| compound | space group | theory | result |
|---|---|---|---|
| Ni2MnIrO8 | Cmmm | r²SCAN+U | ρλ along the worst axis 39.0 ×10⁻¹⁶ Ω m²; current spin polarisation P 17 % |
| BaO4Y2 | Cmcm | hybrid DFT (HSE06) | calculated VBM–CBM gap 4.41 eV |
| AsCuGa2Se2 | I-4m2 | DFT (r2SCAN) | magnitude of the Ga quadrupole coupling constant 12.5 MHz; highest Ga NQR frequency 6.67 MHz; EFG Vzz (As) 0.83 ×10²¹ V/m²; electric field gradient asymmetry η at the arsenic nucleus 0.00; magnitude of the As quadrupole coupling constant 6.23 MHz; highest As NQR frequency 3.11 MHz |
| PScZr2 | Cmcm | DFT (r2SCAN) | mean atoms-in-molecules (AIM) basin volume for Sc 13.3 Å3; mean atoms-in-molecules (AIM) basin volume for Zr 22.0 Å3; mean atoms-in-molecules (AIM) basin volume for P 23.6 Å3 |